DFT results

[DFT-PBEsol] tetragonal TiPd6Ni (space group P4/mmm): unit cell dimension a = 5.415 angstrom, c lattice constant = 3.830 angstrom
[DFT-r2SCAN] trigonal Sn3Si11C2 (space group P3m1), Mg-for-Sn substitution (site 1 of 3), 1 in 9: unit cell dimension a = 3.759 angstrom, c lattice constant = 25.76 angstrom, mean distance between the dopant and its 4 nearest neighbours = 2.491 angstrom, ΔV_atom/V_atom = -1.307 %
[DFT-r2SCAN] rhombohedral Ga4AlAsSb4 (space group R3m), In-for-Al substitution, 1 in 4: unit cell dimension a = 4.296 angstrom, c lattice constant = 52.62 angstrom, mean distance between the dopant and its 4 nearest neighbours = 2.766 angstrom, ΔV_atom/V_atom = 0.946 %
[r2SCAN+rVV10] Ga3AlB4N8 (space group Cm): unit cell dimension a = 6.310 angstrom, b-axis length = 5.637 angstrom, c lattice constant = 8.661 angstrom